First-principles data

tiemannite (mercury selenide), point defect Bi_Hg, 1 in every 16 substituted by HSE06 hybrid DFT -> theoretical widest band gap in the vicinity of the Fermi level 0.535 eV, theoretical HOMO-LUMO gap 0.000 eV; vs observed: undoped HgSe (F-43m): band gap = 0.0 eV (zero-gap material)
Cs4PtO4 (space group C2/m), (010) surface, 6.6 Å film by SG4 -> E_vac − E_CBM 1.34 eV
B2 RuTi (space group #221), point defect Cd_Ru, 1 in every 16 substituted by DFT (PBEsol) -> N(E) within ~0.4 eV of E_F 0.390 states/eV per atom
CuAgYLa (space group #216), (110) surface, film thickness 7.6 Å by HSE06 hybrid DFT -> vacuum work function 3.00 eV
SnIn6Au2 (space group #164) by DFT (PBEsol) -> formation energy from the elements -0.14 eV per atom
NiTaGe (space group #189), point defect Ni_Ta^{0}, 27-atom simulation cell, with respect to the elemental phases by r2SCAN meta-GGA -> formation energy 0.48 eV
YInSe3 (space group P21/m), (100) surface, 13.9 Å film by HLE16 -> theoretical min. direct gap 1.936 eV
AlInCaF6 (space group #149), point defect H_i^{0}, supercell of 27 atoms by HSE06 hybrid DFT -> theoretical widest band gap in the vicinity of the Fermi level 2.136 eV, theoretical HOMO-LUMO gap 2.058 eV, total magnetic moment per cell 1 μB, maximum spin magnetic moment on a single atom 0.217 μB
SnMgSr (space group #62) by PET-OMAD-S (machine-learned potential) -> formation energy from the elements -0.61 eV per atom
GaCaSrSi (space group #38), point defect Ta_Ca, 1 in every 7 substituted by HSE06 hybrid DFT -> N(E) within ~0.4 eV of E_F 0.337 states/eV per atom
InNi2CoSb (space group #187) by SevenNet-0 (machine-learned potential) -> modulus of rigidity (Hill average) 29.33 GPa, modulus of elasticity (Hill average) 82.12 GPa, elastic stiffness c11 176.0 GPa, elastic stiffness c12 136.9 GPa, elastic stiffness c13 88.12 GPa, elastic stiffness c33 256.4 GPa
Fe4Ir7Ni (space group P-3m1) by PET-OMat-S (machine-learned potential) -> elastic stiffness c44 136.9 GPa, Hill-averaged Poisson ratio 0.113
VTa3Hf2C6 (space group #156), point defect v_Ta^{0} (site 2 of 3), supercell of 48 atoms by WC -> N(E) within ~0.4 eV of E_F 0.288 states/eV per atom
Au4RhMg2 (space group #139), point defect Au_Mg^{0}, supercell of 28 atoms by r2SCAN meta-GGA -> N(E) within ~0.4 eV of E_F 0.364 states/eV per atom
Ga3U (space group #221), point defect Pb_Ga, 1 in every 24 substituted by rMS-RPBEl (remark: doubtful: it includes the strain energy of another functional's geometry) -> substitution energy E_sub 0.76 eV
Sr2TeBr2 (space group P-3m1) by DFT-LDA -> theoretical widest band gap in the vicinity of the Fermi level 2.764 eV, theoretical HOMO-LUMO gap 2.764 eV
SnZn2Mg3 (space group #123), (110) surface, film thickness 7.0 Å by r2SCAN meta-GGA -> N(E) within ~0.2 eV of E_F 0.349 states/eV per atom
Al7Mg2Ba3 (space group #166), point defect Cd_Al (6-fold site), 1 in every 28 substituted by TM -> substitution energy E_sub 0.09 eV
Pt3TiSi6 (space group #156) by r2SCAN meta-GGA -> unit-cell parameter a 3.819 Å, c-axis lattice parameter 12.75 Å, crystallographic density D_x 8.264 g/cm3, average nearest-neighbor distance 2.466 Å, shortest interatomic contact 2.402 Å
wolframite-type nickel molybdate, point defect Ta_Ni, 1 in every 4 substituted by r2SCAN+rVV10 (remark: not the ground state; doubtful: the run may have ended in a false, metastable or unconverged electronic or spin state) -> substitution energy E_sub -3.52 eV
Rh5Nb (space group #65), (100) surface, film thickness 7.7 Å by v2-sregTM -> theoretical VBM–CBM gap 0.00 eV
ordered Cd0.375Zn0.625S0.625Se0.375 (space group #8), point defect Br_Se (next to 2 Cd and 2 Zn), 1 in every 6 substituted by r2SCAN+D3(BJ)-ATM -> substitution energy E_sub 1.36 eV
MgTi5Ni6 (space group C2/m), Sc substituting for Ti (site 2 of 3), 1 in 10 by r2SCAN meta-GGA -> unit-cell parameter a 7.380 Å, unit-cell parameter b 12.79 Å, c-axis lattice parameter 4.247 Å, ⟨d_NN⟩ (dopant site, 8-fold coordination) 2.691 Å, ΔV/V (per-atom volumes) 1.268 %
RuIr2Si2 (space group P-3m1), (11-20) surface, 11.9 Å film by r2SCAN+SOC (remark: doubtful: it includes the strain energy of another functional's geometry) -> specific surface energy 2.28 J m-2
Bi2SnAu (space group #59), (100) surface, film thickness 5.9 Å by mBEEF -> vacuum work function 4.46 eV
In3Sr2Ba (space group #123) by DFT-LDA (remark: doubtful: it includes the strain energy of another functional's geometry) -> formation energy from the elements -0.45 eV per atom
AlMn4C2As (space group #187), (11-20) surface, film thickness 4.4 Å by DFT (PBEsol) -> specific surface energy 2.18 J m-2
CuTaGe (space group #62), point defect V_Ge^{0}, 24-atom simulation cell, with respect to the elemental phases by HSE06 hybrid DFT (remark: doubtful: it includes the strain energy of another functional's geometry) -> formation energy 2.19 eV
Zn3BeSeTe3 (space group #8) by SevenNet-l3i5 (machine-learned potential) -> bulk elastic modulus 47 GPa
hafnium lead carbide MAX phase, (11-20) surface, film thickness 6.7 Å by r2SCAN+rVV10+SOC -> N(E) within ~0.2 eV of E_F 0.544 states/eV per atom
TaRh (space group P4/mmm), (101) surface, 13.7 Å film by DFT (PBEsol) -> specific surface energy 2.57 J m-2
Cr2TiNbN4 (space group P1), Cl substituting for N (site 5 of 8), 1 in 16 by r2SCAN meta-GGA (remark: doubtful: it includes the strain energy of another functional's geometry) -> substitution energy E_sub 4.10 eV